DFT results

crystal & system & functional & remark & isotropic ⁵⁵Mn HFC a$_{iso}$ [MHz] & ⁵⁵Mn anisotropic hyperfine coupling b (A∥ = a + 2b) [MHz] \\
\hline
Ga1 N1 & Mn$_{Ga}$-Ca$_{Ga}$ pair, charge 0, spin 3/2, about Cs symmetry, nucleus: Mn with 4 N at 1.77 to 1.93 Å, part of the defect and with the most spin & r2SCAN on HSE06 geometries & transition-metal guests' couplings missed their lab check; the orbital term is left out, and may be large & -63.2 & -39.1 \\
In1 P1 & Mn$_{In}$ center, charge -1, spin 5/2, about Td symmetry, nucleus: Mn with 4 P at 2.48 Å, part of the defect and with the most spin & PBEsol on HSE06 geometries & transition-metal guests' couplings missed their lab check; the orbital term is left out, and may be large & -54.2 & 0.00 \\